* ZnSnO3 [P2/c], Al substituting for Sn, 25% Al: HSEsol (remark: doubtful) total spin moment per cell 0.000 μB, largest single-site spin moment (m_max) 0.000 μB
* Na₃Ag₂Cl₅ [C2/m], substitutional Li impurity at the Na site (site 1 of 2), 1 out of 9: PET-OMAD-S (machine-learned potential) substitution energy E_sub 0.04 eV
* Mo3Se2S4, sheet: GGA-PBEsol (remark: doubtful: it includes the strain energy of another functional's geometry) enthalpy of mixing from the two-dimensional end members MoSe₂ and MoS₂ of the same structure type -2.469 meV/atom
* NaNbO₃ [R3c], substitutional N impurity at the O site, N doping level: 8.33%: GGA-PBE a 5.584 angstrom, cell length c 13.93 angstrom, mean distance between the dopant and the closest atom 1.975 angstrom, lattice volume change on a per-atom basis 1.145 %
* FeCo₂Pt₃ [P4/mmm], (110) face, 3.8 Å thin film: GGA-PBEsol mean NN distance 2.476 angstrom, slab thickness between the outermost nuclei 1.869 angstrom, shortest nearest-neighbor distance 2.385 angstrom
* TaSiC₂ [P4̄m2]: GGA-PBE a 3.233 angstrom, cell length c 4.788 angstrom
* ordered Ba₀.₅Ca₀.₅Si₂ [C222₁], (110) face, 13.0 Å thin film: GGA-PBEsol mean density of states in a window of roughly ±0.2 eV centred on EF 0.339 states/eV per atom
* Y₂ScInN₄ [C2/m]: r2SCAN+D3(BJ)-ATM mean atomic volume 13.2 Å³/atom
* AuCu₄Al₅ [Cm]: r²SCAN formation energy -0.25 eV atom⁻¹
* ordered In₀.₇₅Ga₀.₂₅Sb [Cm], (010) face, 11.5 Å thin film: GGA-PBE calculated minimum direct band gap 0.487 eV
* Ca₃SSe₂ [P6̄m2], (112̄0) face, 10.2 Å thin film: revPBE+D3(BJ) (remark: doubtful: it includes the strain energy of another functional's geometry) surface energy per unit area 1.07 J m⁻²
* Al₅GaN₆ [P31m], (101̄0) face, 9.4 Å thin film: HSE06@PBE CBM depth below vacuum 2.65 eV
* TiN [I4/mmm], F substituting for N, under +0.75% of biaxial strain in the (001) plane, 1 in 16: GGA-PBEsol substitution energy E_sub -0.35 eV
* Na3BiSe4 [I-43m], neutral Bi vacancy, 32-atom cell: WC (remark: doubtful) total spin moment per cell 0.252 μB, largest single-site spin moment (m_max) 0.018 μB
* Y₂Sc₆AlGaN₁₀ [P1]: GGA-PBEsol density 4.958 g/cm3, mean NN distance 2.167 angstrom, a 5.507 angstrom, b 6.361 angstrom, cell length c 7.183 angstrom, mean nearest-neighbour (NN) distance of aluminum for a coordination number of 6 2.186 angstrom
* ordered Ge₀.₇₅Si₀.₂₅O₂ [P2/m], substitutional Cl impurity at the O site (site 4 of 4), Cl doping level: 6.25%: r²SCAN a 4.517 angstrom, b 2.869 angstrom, cell length c 9.197 angstrom, ⟨d⟩ from the doped site to its 3 NNs 2.332 angstrom, lattice volume change on a per-atom basis 10.73 %